Calculated properties

Co$_2$RhIr [R$\bar{3}$m, No. 166] was studied in SevenNet-0 (machine-learned potential), where its c$_{44}$ equals 52.56 GPa, its ν$_{VRH}$ equals 0.381, its speed of sound (longitudinal, polycrystalline) equals 4.957 km/s, its S-wave velocity of the polycrystalline material equals 2.173 km/s and its Debye temperature from elastic constants equals 313.9 K.